DFT results

Task: estimate the DFT (PBE) result for TiAlSi [Pm] (remark: doubtful: it includes the strain energy of another functional's geometry).
Answer: mixing enthalpy with respect to Cmcm TiSi₂ and Cmcm TiAl₂ -26.09 meV/atom

Task: estimate the DFT (PBE) result for Ti₄Al₃Si₅ [Cm] (remark: doubtful: it includes the strain energy of another functional's geometry).
Answer: mixing enthalpy with respect to Cmcm TiSi₂ and Cmcm TiAl₂ -11.11 meV/atom